DFT results

We ran GFN1-xTB (tight binding) on Sn6SiGe7 (R3m) and found that its elastic constant C44 is 17.45 GPa, its isotropic Poisson ratio (VRH) is 0.361 and its theoretical Vickers hardness (H_v, empirical model) is 2.635 GPa.
We ran r2SCAN on Co2Pd12Rh (C2/m) (remark: doubtful: the cells may be in different spin or electronic states, so their differences needn't come from the stated change) and found that its total magnetic moment per atom is 0.64 μB per atom.
When a neutral Pt vacancy in LaPt (Cmcm) (24-atom cell, La-rich) is calculated with r2SCAN, the E_form is -0.14 eV.
When InN2Sc (Pmc2_1) is calculated with PET-OMAD-S (machine-learned potential), the arithmetic mean of the Voigt and Reuss shear moduli is 42.18 GPa, the Young's modulus (Voigt–Reuss–Hill average) is 114.7 GPa, the isotropic Poisson ratio (VRH) is 0.360, the longitudinal sound velocity v_l (polycrystalline) is 6.043 km s⁻¹, the speed of sound (shear waves, polycrystal) is 2.829 km s⁻¹ and the Debye temperature from elastic constants is 386.3 K.
When a Sb atom occupying a Te lattice site (Sb_Te) (next to 6 Pb) in Pb3Se2SnTe2 (R3m) (1 out of 8) is calculated with PBEsol, the substitution energy is 1.14 eV.
We ran r2SCAN on the (100) surface plane of Pb3SeSn2Te4 (Imm2) (slab thickness = 6.7 Å) and found that its work function Φ is 4.26 eV.
We ran HSE06+D3 on InS2SeY (Cm) and found that its average volume per atom is 26.5 A^3/atom.
When the (11-20) surface plane of LaMg2Sn2Zn2 (R-3m) (slab thickness = 7.0 Å) is calculated with r2SCAN, the calculated bandgap energy is 0.00 eV.
When a Mg atom occupying a vanadium lattice site (Mg_V) in tetragonal IrV (1 out of 16) is calculated with MACE-MPA-0 (machine-learned potential), the substitution energy is 0.59 eV.
We ran PBEsol on CoAgAl2 (P-3m1) and found that its speed of sound (shear waves, polycrystal) is 3.088 km s⁻¹ and its Debye temperature from elastic constants is 425.6 K.
We ran PET-MAD-S 1.6 (machine-learned potential) on Cd5S4Se (I-4) and found that its bulk modulus B_0 is 58 GPa.
We ran PET-MAD-S 1.6 (machine-learned potential) on As9In8Lu (Cm) (middle dopant pair) and found that its pair association energy (negative favors association) is 0.005 eV.
We ran PBEsol on the (010) surface plane of Ca2GaPt2Sn3 (Cm) (slab thickness = 6.6 Å) and found that its avg. NN distance r_NN is 2.720 Å, its film thickness (nucleus to nucleus) is 4.884 Å and its shortest interatomic contact is 2.479 Å.
We ran SOGGA on the (10-10) surface of Hf6GaP2 (P-62m) (6.2 Å film) and found that its electronic density of states near the Fermi level (within about 0.2 eV) is 1.371 states/eV per atom.
When the (11-20) surface plane of CdSTe2Zn2 (P3m1) (slab thickness = 6.4 Å) is calculated with r2SCAN, the ionization potential is 5.67 eV.
When Ga2InSn (P4/nmm) is calculated with r2SCAN, the E_f is 0.17 eV atom⁻¹.
We ran r2SCAN on a Mo atom occupying a La lattice site (Mo_La) in Cu2La2O5 (Pbam) (1 out of 8) (remark: doubtful: the result may have an error that comes from the set-up or the analysis) and found that its average distance from the dopant site to its 10 nearest neighbors is 2.606 Å.
When HfHgLi4 (C2/m) is calculated with r2SCAN, the calculated bandgap energy is 0.00 eV.
We ran HISS on a (11-20) film of RbRuF6 (about 8 Å thick, with Cl for the outermost F) and found that its electron affinity is 6.13 eV.
We ran PBEsol on an Al atom occupying a Mg lattice site (Al_Mg) in La4MgZn (P4/mmm) (1 out of 4) and found that its electronic density of states near the Fermi level (within about 0.4 eV) is 1.190 states/eV per atom.
We ran HSEsol on Ag4Al3 (I4mm) and found that its electronic density of states near the Fermi level (within about 0.4 eV) is 0.286 states/eV per atom.
We ran vdW-DF-cx on the neutral Rb self-interstitial (Rb_i) in H5PtRb3 (P4/mbm) (36-site supercell) (remark: doubtful: the moment doesn't fit the electron count, so bands are partly filled on this k-mesh) and found that its calculated largest spacing between adjacent energy levels near the Fermi level is 2.535 eV and its calculated HOMO-LUMO gap is 0.000 eV.
We ran r2SCAN on BaPdSn (P2_13) (remark: doubtful: it includes the strain energy of another functional's geometry) and found that its E_f is -0.81 eV atom⁻¹.
When the (100) surface plane of NNb3 (Pnma) (slab thickness = 13.7 Å) is calculated with r2SCAN, the electronic density of states near the Fermi level (within about 0.2 eV) is 0.558 states/eV per atom.